r²SCAN on r²SCAN+rVV10 geometries run on monoclinic HfO2(-111) hydroxylated to 2.3 bridged and 2.3 terminal OH groups/nm², surface Hf atom (bonded to 6 O, and to O of the adsorbate; 1.5 Å below the adsorbate-free surface's top heavy atom) beside intact adsorbed AlMe2(OiPr), θ = 0.76 nm⁻² finished: Bader effective charge of hafnium in the ground state = 2.68 e, QTAIM charge of Hf in the presence of the core hole, including the hole's charge = 2.83 e